Simulation summary

rev-vdW-DF2 predicts that Se-for-S substitution in suspended single-layer penta-PdS2 (remark: not checked against measurements) has a formation energy when neutral (from solid Se and α-S) of 0.15 eV.
HISS predicts that Zn on Zr's site in monoclinic ZrO2 (space group P21/c) (net spin 1 μB at charge -1 and 0 μB at charge -2) (remark: one charge is never the lowest (negative U); the host also self-traps holes; such barriers missed their lab check, and real ones can be far lower) has a Marcus capture barrier (hole capture at charge -2) of 0.00 eV.
RPBE predicts that diffusion of the pair of substitutional Cl and a vacancy on Ni sites along the coincidence interface of NiAl(110) with Si-terminated 3C-SiC(111) (10:14 surface unit cells, twist angle 10.9°, in-plane strain in SiC of 1.4% and -0.6%) (remark: the same calculation in r2SCAN missed its lab check; an idealized interface; a path might leave an antisite behind) has a migration barrier (along [001]) of 3.12 eV, a migration barrier (along [1-10]) of 2.95 eV, a migration barrier in the easiest direction minus the bulk's of 0.37 eV and a migration barrier in the easiest direction minus the bulk's, plus the segregation energy of -2.05 eV.
r2SCAN on r2SCAN+rVV10 geometries gives the reaction Si-CH3 + HBr → Si-Br + CH4 of one molecule with one Si-CH3 bond in organosilicate glass (SiCOH) with one methyl group to three Si (modelled as Si30C10O55H30) (at one 1.83 Å bond picked for a low transition state, with the attacked Si bonded to 3 O and 1 C, and the leaving C to 3 H and 1 Si at angles of 110°, 110° and 112° to the bond) (remark: not checked against measurements; the glass is a bond-switching model) an energy of the molecule beside the bond before it reacts (relative to the free gas and the empty glass) of 0.01 eV.
DFT (r2SCAN) gives a pair made of a S substitutional on C and a B substitutional on Si in 4H-CSi (4H polytype, charge +1, on the Si site with 4 C at 1.88 to 1.89 Å and the C site with 4 Si at 1.88 to 1.90 Å, atom: Si with 3 C at 1.84 Å and 1 S at 2.18 Å, 2.2 Å from the defect) a Bader charge of Si (ground state) of 2.72 e and a change in the Bader charge of Si (from the perfect crystal) of -0.02 e.
hybrid DFT (HSE06) predicts that Pd on In's site in bixbyite In2O3 (space group Ia-3) (charge 0, spin 1/2, on the In site with 6 O at a mean 2.18 Å, about Ci symmetry, nucleus: In with 6 O at 2.14 to 2.24 Å, 3.35 Å from the atom with the most spin, mean of 2 alike, the lower in axial coupling's size of 2 such) (remark: rough, as it's sensitive to the k-mesh; the isotropic part lacks core polarization) has a principal ¹¹⁵In hyperfine value (smallest in size) of -33.5 MHz, a principal ¹¹⁵In hyperfine value (middle in size) of -35.5 MHz and a principal ¹¹⁵In hyperfine value (largest in size) of -36.2 MHz.
DFT-LDA predicts that perovskite SrZrO3 with 1 Ta for Zr and 1 N for O in 8 formula units (lowest arrangement found, stress-free, space group P1, pseudocubic axes a ≤ b ≤ c) (remark: the same calculation in PBEsol on the r2SCAN+rVV10 structure missed its lab check) has an optical permittivity along a of 4.77, an optical permittivity along b of 4.79 and an optical permittivity along c of 5.02.
harmonic transition-state theory on optB88-vdW//rev-vdW-DF2 predicts that the dissociation of adsorbed N2H4 into adsorbed NH2NH and H on I-precovered Mo(321) (6.3 I atoms per nm²) (slab area 1.11 × 10⁻¹⁴ cm² per cell) (remark: the same calculation in rev-vdW-DF2 missed its lab check on clean surfaces' barriers; the barrier may be too high, as the path starts above the reactants' lowest state) has a log10 of the forward rate constant in s⁻¹ (200 °C) of 6.0, a log10 of the forward rate constant in s⁻¹ (300 °C) of 7.2, a log10 of the forward rate constant in s⁻¹ (400 °C) of 8.1 and a log10 of the backward rate constant in s⁻¹ (300 °C, per site at unit coverages) of 0.7.
PBEsol ΔSCF on r2SCAN+rVV10 geometries predicts that a C atom (in a molecule with no bond to the surface; bonded to 3 H and C; one of 3 alike) of intact adsorbed dicobalt hexacarbonyl tert-butylacetylene on hydroxylated α-Al2O3(0001), with 15.3 bridging OH per nm² (coverage 0.73 per nm²) (remark: not checked against measurements) has a core-level C 1s binding-energy shift (relative to C bonded to 3 H and C in gaseous CCTBA) of -1.04 eV.
HSE06 on r2SCAN geometries predicts that an O atom (bonded to 1 In and 2 Ga; 3.44 Å from the defect) at an O vacancy (charge +2; the missing O was bonded to 2 Ga and 1 Zn; nearest metals Ga at 2.0 Å, Ga at 2.3 Å, Ga at 2.6 Å, Zn at 2.7 Å and In at 3.4 Å) in amorphous In-Ga-Zn-O (In:Ga:Zn = 1:4:1) (remark: such values missed their lab check; a learned potential made the glass; includes a lasting rearrangement of the glass) has a quadrupole coupling C_Q of ¹⁷O of 5.38 MHz.
LAK on r2SCAN geometries predicts that SiGe:Be (F-43m, [Be] = 1.5×10²¹ cm⁻³, 6.25% of the Si sublattice) (atomically ordered alloy, neutral dopants on a regular lattice, r2SCAN cell of the dopant-free crystal, SOC off) (remark: not checked against measurements) has a Fermi level below the valence band edge (undoped host with as many holes in rigid bands) of 0.660 eV and a density of states at the Fermi level (undoped host with as many holes in rigid bands) of 7.8e+21 per eV per cm³.
transition-state theory on r2SCAN+rVV10 predicts that a lone Bi adatom on stepped Au(111) at the B step (triangular microfacet) (remark: this method missed its lab check on barriers; only a scale, as the barrier is under 3 kT) has a rate per path of hopping on the terrace (250 °C) of 1.7e+11 s⁻¹ and a rate per path of hopping on the terrace (400 °C) of 2.9e+11 s⁻¹.
DFT (r2SCAN) gives a pair made of interstitial H and a Na substitutional on Cd in zinc-blende CdTe (space group F-43m) (ground-state configuration in each charge state) (remark: not checked against measurements) a lowest principal value of the elastic dipole (positive if it expands the crystal) (charge 0) of -0.7 eV, a middle principal value of the elastic dipole (positive if it expands the crystal) (charge 0) of 3.2 eV and a highest principal value of the elastic dipole (positive if it expands the crystal) (charge 0) of 3.2 eV.
ωB97X-D3(BJ) predicts that gaseous SeMe(OtBu)⁺ (doublet, cation of: (tert-butoxo)(methyl)selenium) has a Se-C distance (center to ligand) of 1.905 Å, a Se-O distance of 1.705 Å and a C-Se-O angle of 96 degrees.
HISS gives a silicon monovacancy near the interface of HfO2 with the (001) face of silicon (0.3 Å into the Si from interface 2, the lower (001) face of Si against HfO2, at a site bonded to 2 O + 2 Si) (remark: one site in one model; shallow levels aren't counted; includes a wider rearrangement of the stack) a stable charge with the Fermi level at the VBM of Si of 2 e and a stable charge with the Fermi level at the CBM of Si of 0.00 e.
DD-PBE0 on HSE06 geometries gives a pair made of a Ge-site vacancy and a Si substitutional on Ge in argutite (GeO2) (charge -2, spin 1, about C1 symmetry, nucleus: Si with 6 O at 1.76 to 1.81 Å, part of the defect, 5.4 Å from the atom with the most spin) (remark: the isotropic part lacks core polarization) an isotropic ²⁹Si hyperfine coupling a of 12.4 MHz and an axial ²⁹Si hyperfine coupling b (A∥ = a + 2b) of -0.43 MHz.
rev-vdW-DF2 gives AlCl3 adsorbed on the Al/Co-terminated (110) surface of CoAl precovered with Al at 14.3 nm⁻² (slab area 0.91 × 10⁻¹⁴ cm² per cell) a net Bader charge on the adsorbate of -1.28 e, a work function change on adsorption of 0.43 eV and a highest harmonic wavenumber of the adsorbate of 333 cm-1.
DFT (r2SCAN) gives AlAs (space group F-43m) (under a constant hydrostatic pressure of 8 GPa, in tension along [111], other stresses relaxed, stress and strain counted from the hydrostatic state) a transverse strain (along [1-10], at 1% tensile strain) of -0.3 %, a transverse strain (along [1-10], at 2.5% tensile strain) of -0.6 %, a transverse strain (along [1-10], at 5% tensile strain) of -1.2 %, a transverse strain (along [1-10], at 7.5% tensile strain) of -1.7 %, a transverse strain (along [1-10], at 10% tensile strain) of -2.2 % and a transverse strain (along [1-10], at 12.5% tensile strain) of -2.5 %.
LAK with a full core hole on r2SCAN geometries predicts that an O atom (neighbours Ga at 1.84 Å (which has 4 O), Ga at 1.85 Å (4 O), Zn at 2.01 Å (4 O)) in amorphous In-Ga-Zn-O (In:Ga:Zn = 1:1:2) (defect-free quenched configuration #7, spectral broadening 1 eV, measured ZnO peak used as the energy calibration standard) (remark: such values missed their lab check; a learned potential made the glass) has an onset of the O K-edge absorption (where the cross-section reaches 0.25 Mb) of 532.38 eV, a centroid of the O K-edge absorption (over 528 to 548 eV) of 538.73 eV, a peak energy of the O K-edge absorption (1st of 4 peaks) of 534.6 eV, a peak energy of the O K-edge absorption (2nd of 4 peaks) of 537.0 eV, a peak energy of the O K-edge absorption (3rd of 4 peaks) of 544.5 eV and a peak energy of the O K-edge absorption (4th of 4 peaks) of 546.8 eV.
HSE06 ΔSCF on r2SCAN geometries gives a Zn atom (with a share of the trapped electrons; neighbours O at 1.97 and 2.03 Å; nearest metal Zn at 2.47 Å; 1.23 Å from the defect) at an O vacancy with one H 2.7 Å away (charge -1; as H on metal; the missing O was bonded to 1 In and 2 Zn; the metals nearest to the vacant site are Zn at 1.2 Å, Zn at 1.8 Å, In at 2.3 Å, Ga at 2.9 Å and Ga at 2.9 Å) in InGaZnO4 (amorphous) (remark: not checked against measurements; a learned potential made the glass; metals trap two of the electrons, and in HSE06 such forms are almost never as stable as charge +1; without the cell's charged background, about 0.2 eV higher per unit of positive charge) a core-level Zn 2p binding-energy shift (relative to its element's mean in the defect-free film) of 0.40 eV.
DFT (PBEsol) predicts that the band of the N-H stretch of NH bonded to three Ru (one mode per cell) at the reacting site after the step NH2* → NH* + H* (earlier: NH2 is adsorbed alone) on pristine Ru(0001) slab (computational cell 1.0 nm² in area) (remark: not checked against measurements; the product may have lower forms) has an infrared intensity (per cell, field normal to the surface) of 27 km/mol.
PBEsol on r2SCAN geometries gives a Zn substitutional on Si in Ni3Si (space group Pm-3m) (chemical potentials bounded by the elemental phases or spontaneous vacancy formation, competing compounds not considered) (remark: not checked against measurements) a solution energy (Ni-rich, Zn from bulk Zn) of -0.55 eV and a solution energy (Si-rich, Zn from bulk Zn) of 1.57 eV.
r2SCAN+rVV10 predicts that a surface Zn atom (bonded to 4 O; 1.3 Å below the adsorbate-free surface's top heavy atom) beside intact adsorbed HCOOH on hydroxylated (0001) slab of wurtzite ZnO (bridging OH: 5.6 nm⁻²) (surface coverage 0.92 nm⁻²) (remark: the slab has an unscreened polarization field; at best metastable, as a reacted form is lower; a bond of the surface opens) has a shortest bond length Zn-O of 1.96 Å and a longest bond length Zn-O of 2.10 Å.
r2SCAN on r2SCAN+rVV10 geometries predicts that a C atom (bonded to 2 C and N) of intact adsorbed aniline on bare, unpassivated (110) In0.5Ga0.5As (surface coverage 0.69 nm⁻²) (remark: the alloy is an ordered stand-in) has a Bader charge of C (ground state) of 0.28 e.
r2SCAN+rVV10 predicts that a zero-bias MIM junction of FE HfO2(001) (Pca2_1) with W(110) on both sides (8 cation planes thick, bcc W strained to fit the film, abrupt single-domain model, polarization counted from cubic fluorite, with 1 O removed for each outermost cation at its top interface, polarized away from the top interface) (remark: not checked against measurements) has a shift of the top interface's electron barrier from the stoichiometric interface's of -0.16 eV.
r2SCAN+rVV10//rev-vdW-DF2 gives the reaction SiH2I2* → SiH2I* + I* on Si-terminated C54-TiSi2(111) precovered with 10.3 Cl per nm² (1.36 nm² cell) (remark: the same calculation in rev-vdW-DF2 missed its lab check on clean surfaces' barriers; the surface itself rearranges; the layer rearranges into a lower form than its reference; the layer has a lower arrangement that the search missed; the barrier may be too high, as the path starts above the reactants' lowest state; counts from the reactant's rearranged layer; the top may be too high, as its layer is in a higher form than the reactant's; may include a further rebuilding of the surface; no saddle was found on the path) an energy of the proposed path's top above the adsorbed reactant of 2.57 eV.
PBEsol at r2SCAN's lattice gives a pair made of a Si substitutional on Ga and a Cd substitutional on Ga in 3C-GaP (charge 0, Cs symmetry, local vibrational mode: the highest of 3, mainly a stretch of P-Si) a harmonic wavenumber (64-site cell, one k-point) of 464 cm-1.
r2SCAN on HSE06 geometries predicts that a pair made of interstitial H and a La substitutional on Hf in HfO2 (space group Pca21) (charge +1, spin 1/2, about C1 symmetry, nucleus: O with 1 O at 2.07 Å and 4 Hf at 2.21 to 2.29 Å, 2.07 Å from the atom with the most spin) (remark: a lower, rearranged state exists; the electron may be partly the host's own) has a quadrupole coupling eQVzz/h of ¹⁷O of -5.81 MHz and a net spin on the atom (in its Voronoi cell) of 0.378 electrons.
PBEsol on r2SCAN geometries gives interstitial Re (Re_i) diffusion in NNb (space group P-6m2) (remark: not checked against measurements) a migration barrier (within the (001) plane) of 1.59 eV, a migration barrier (in all three dimensions) of 2.07 eV and a solution energy at the highest saddle (against bulk Re) of 13.97 eV.
ωB97M-V/SMD//B3LYP-D4 predicts that the AlN model cluster Al(OH)2(H2O)-NHAl(OH)2(H2O) at the first transition state of its aluminum–nitrogen bond cleavage by HBr in aqueous medium (3 further explicit waters, etchant at 1 mol/L, its parts already together, a path on which the metal first binds the new group; at this point: Al-Br forms) has a Al-N Wiberg bond order (bond to the leaving group) of 0.43, an intrinsic atomic orbital charge on the central Al of 1.39 e, an intrinsic atomic orbital charge on the leaving N of -1.05 e and a Al-Br Wiberg bond order (forming bond) of 0.34.
DFT (r2SCAN) gives an H atom (neighbours Zn at 1.68 Å (which has 3 O), Zn at 1.71 Å (3 O), Zn at 2.19 Å (3 O); nearest O at 2.58 and 2.68 Å) at an O vacancy holding two H (charge 0; as two H on metals; the missing O was bonded to 4 Zn; nearest metals Zn at 2.0 Å, Zn at 2.1 Å, Zn at 2.4 Å, Zn at 2.8 Å and Zn at 2.9 Å) in amorphous Ga-Zn oxide (Ga:Zn = 1:5) (remark: such values missed their lab check, which had only other elements; a learned potential made the glass; includes a lasting rearrangement of the glass) a quadrupole coupling C_Q of ²H of 0.050 MHz and a field-gradient asymmetry η of 0.79.
PBEsol on r2SCAN geometries predicts that an Au substitutional on Ta in N6Ta5 (space group P63/mcm) (most favorable crystallographically distinct site) (remark: not checked against measurements) has a solution energy (against bulk Au and bulk Ta) of 5.75 eV.